{"compound": "gas-phase reaction MnCp(CO)2(PF3) → MnCp(CO)2 + PF3", "method": "PBE0-D3(BJ)", "interatomic distance from manganese to the phosphorus atom of the leaving ligand in the reactant [Å]": 2.074, "cumulative Wiberg-Mayer bond order of the leaving ligand to the remaining fragment": 0.83, "relaxed force constant of the dissociating bond [N/m]": 265, "q_Bader(leaving ligand) in the reactant [e]": -0.06, "D_e (frozen fragment geometries) [kJ/mol]": 239}